First-principles data

| Compound | Symmetry | Method | Average bond length from Ce to its 11 closest atoms [Å] |
|---|---|---|---|
| U3CeB3C5 | Pmm2 | r²SCAN | 2.642 |